{"formula": "BaSrBiVO6", "sg": "R3", "case": "on the lattice of BaSrBiSbO6", "xc": "HSE", "remark": "without LO-TO splitting", "ω_max(Γ) [cm-1]": 812}
{"formula": "Zr5Zn", "sg": "P-62m", "xc": "GGA-PBEsol", "remark": "without LO-TO splitting", "ω_max(Γ) [cm-1]": 191}
{"formula": "AlB2-type B₂V", "sg": "#191", "case": "+1.5% uniaxial strain parallel to [0001]", "xc": "HSE", "remark": "without LO-TO splitting", "ω_max(Γ) [cm-1]": 959}
{"formula": "monoclinic ordered ZnSnAs₁.₅Sb₀.₅", "sg": "#5", "xc": "r²SCAN", "remark": "without LO-TO splitting", "ω_max(Γ) [cm-1]": 231}